First-principles data

Formula; Space group; Functional; Reflectance (450 nm) [%]; Reflectance (550 nm) [%]; Reflectance (633 nm) [%]; Reflectance (650 nm) [%]
SrPdBi2; No. 63; r²SCAN+rVV10; 39; 46; 53; 54
Zr4CNS2; No. 164; r2SCAN; 43; 50; 55; 56
Mg4RhGa; I4/mcm; r2SCAN; 55; 69; 71; 70
La2Ir3AuSb4; No. 115; r2SCAN; 43; 42; 42; 42
ZrTi6Sb6; No. 191; r2SCAN; 47; 50; 50; 50
Cr3MnAl2; No. 99; r2SCAN; 51; 52; 51; 51
Mg3IrCu2; No. 164; r2SCAN; 64; 67; 71; 72
CaMgPdGe2; No. 119; r2SCAN; 43; 43; 42; 42
YMg5Rh; No. 63; r2SCAN; 64; 64; 68; 68
La3CuZn3; Imm2; r2SCAN; 59; 67; 68; 69
BaPd2GeSe4; No. 121; r²SCAN+rVV10; 22; 29; 33; 36
Ta2Ni2Ir; No. 127; r2SCAN; 50; 50; 51; 52
Y6BiSb2Se3; C2/m; r²SCAN+rVV10; 35; 28; 27; 27
Ca3Pt4In7; No. 12; r2SCAN; 57; 66; 69; 69
TiIrZn; No. 164; r2SCAN; 49; 53; 58; 59
Zr3GeCN; No. 164; r2SCAN; 52; 57; 59; 59
WPd4Ag; No. 47; r2SCAN; 62; 62; 63; 64
Y3ScIn12; P4/mmm; r2SCAN; 67; 71; 72; 71
NbW2; No. 139; r2SCAN; 53; 55; 59; 59
ScHf2; C2/c; r2SCAN; 53; 56; 48; 48
Sr2Au2Ga; No. 15; r2SCAN; 58; 62; 67; 67
Zr3Al2O; No. 213; r2SCAN; 50; 51; 52; 53
LaRh2Al2; I4/mmm; r2SCAN; 49; 55; 57; 58
SrRuGa4; Pmma; r2SCAN; 52; 52; 49; 48